First-principles data

Crystal; Symmetry; Method; Result
tetragonal Ag2ZnSiO4; No. 82; r2SCAN; bulk modulus 118 GPa
monoclinic La2NiSnN; No. 11; r2SCAN; "reflectance (450 nm) 37 %; reflectance (550 nm) 38 %; reflectance (633 nm) 42 %; reflectance (650 nm) 43 %"
Sr2Ag3Sn; Cm; r2SCAN; "nearest neighbours (Ag–Sn) 2.80 Å; nearest neighbours (Ag–Ag) 2.83 Å; nearest neighbours (Sr–Ag) 3.29 Å"
triclinic C12H18Cl2N2PdS; No. 2; r2SCAN+rVV10; theoretical band gap 2.32 eV
rhombohedral GdH2Cl; No. 166; r2SCAN+rVV10; energy of formation -1.41 eV/atom
triclinic PuBr3F; No. 1; r2SCAN+rVV10; "energy above hull 118 meV/atom; cohesive energy 3.87 eV/atom; density 5.42 g/cm³; formation energy with spin-orbit coupling -2.080 eV/atom"
orthorhombic Ta2Fe7; No. 69; r2SCAN; "sizes of spin moments (with spin-orbit coupling, Ta) 0.52 μB; net spin moment (with spin-orbit coupling) 15.13 μB per formula unit"
tetragonal La2IrPd3Sn4; No. 115; r2SCAN; states at the Fermi level 0.54 per eV per atom
cubic CrPS; No. 198; r2SCAN; "nearest neighbours (P–S) 2.15 Å; nearest neighbours (Cr–P) 2.44 Å"
triclinic K2Fe(SeO4)2·2H2O; No. 2; r2SCAN+U; mean electron mass 0.60 m_e
Sc2ZrFe9; R-3m; r2SCAN; "elastic constant (C11) 235 GPa; elastic constant (C12) 80.3 GPa; elastic constant (C13) 74.3 GPa; elastic constant (C33) 254 GPa; elastic constant (C44) 68.3 GPa; elastic constant (C14) 8.0 GPa"
orthorhombic La2Pt5Cu5; No. 47; r2SCAN; "elastic constant (C11) 273 GPa; elastic constant (C12) 105 GPa; elastic constant (C13) 106 GPa; elastic constant (C22) 263 GPa; elastic constant (C23) 109 GPa; elastic constant (C33) 245 GPa"
tetragonal ScTi2GaC; No. 123; r2SCAN; "mean Bader basin volume (Sc) 10.6 Å³; mean Bader basin volume (Ti) 11.6 Å³; mean Bader basin volume (Ga) 28.1 Å³; mean Bader basin volume (C) 14.6 Å³"
tetragonal CaCu12; No. 139; r2SCAN; "mean Bader charge (Ca) 1.40 e; mean Bader charge (Cu) -0.12 e"
monoclinic NiCo2SiO4; No. 8; r2SCAN+U; "shear modulus 33.4 GPa; Young's modulus 92.2 GPa; Poisson ratio 0.38; density 4.94 g/cm³; hydrostatic bulk modulus 119 GPa; universal anisotropy index 3.8"
monoclinic NiPSe4; No. 12; r2SCAN+rVV10; "states at the Fermi level per eV per atom of its element (Ni 3d) 0.72; states at the Fermi level per eV per atom of its element (P 3p) 0.042; states at the Fermi level per eV per atom of its element (Se 4p) 0.40"